Computed values

| crystal | symmetry | system | functional | remark | result |
|---|---|---|---|---|---|
| SnPbSTe | Cm, monoclinic | (010) face, 8.6 Å film | GGA-PBEsol | - | surface energy 0.30 J/m² |
| AuBa2N | R3m, rhombohedral | (11-20) face, 4.0 Å film | r²SCAN | - | mean distance to the nearest neighbour 2.707 Å; distance between the film's outermost nuclei 2.412 Å; shortest distance between two atoms 2.495 Å |
| PdK2F4 | P4/mmm, tetragonal | neutral missing K atom (v_K), 28-atom cell | LDA | doubtful | net spin moment of the cell 0.349 μB; largest spin moment on one atom 0.078 μB |
| SnIn | P-6m2, hexagonal | Cd at the In position (Cd_In), 1 in 18 | r²SCAN | doubtful: the k-mesh, or the interpolation on it, may be too coarse | lattice constant a 3.255 Å; lattice constant c 5.805 Å |